Computed values

diffusion of Mn along the Rh(111)–β-Si$_3$N$_4$(0001) coincidence boundary, lattices matched 25:3 by surface cells, in-plane rotation 30°, Si$_3$N$_4$ lattice strained to fit by 2% and 2% by DFT-PBEsol (remark: the same calculation in r2SCAN missed its lab check; an idealized interface) → relative energy of substitutional Mn, referenced to the most stable Mn state there 0.00 eV, E(Mn_Rh + V_Rh pair) − E(most stable Mn state there) 0.68 eV, Mn interstitial(cy) energy relative to the Mn ground-state configuration there 0.68 eV